{"formula": "PbSnSe2", "sg": "R-3m", "case": "+3.6% uniaxial strain along [11-20], other dimensions held", "xc": "r2SCAN meta-GGA", "elastic strain energy [meV/atom]": 9.748, "uniaxial stress σ (positive in tension) [GPa]": 2.947}
{"formula": "ordered Sn0.5Ge0.5O2", "sg": "Pmn2_1", "case": "ε_biax = -1% in the (010) plane", "xc": "PET-OMat-S (machine-learned potential)", "elastic strain energy [meV/atom]": 2.265, "direction-averaged in-plane stress σip (positive for tension) [GPa]": -3.198}
{"formula": "In2Sc2YN5", "sg": "R-3m", "case": "ε_biax = -1% in the (0001) plane", "xc": "DFT (PBE)", "elastic strain energy [meV/atom]": 3.309, "direction-averaged in-plane stress σip (positive for tension) [GPa]": -4.142}
{"formula": "NiS", "sg": "Fm-3m", "case": "+4.5% uniaxial strain along [111], other dimensions held", "xc": "PET-OMat-S (machine-learned potential)", "elastic strain energy [meV/atom]": 11.36, "uniaxial stress σ (positive in tension) [GPa]": 6.234}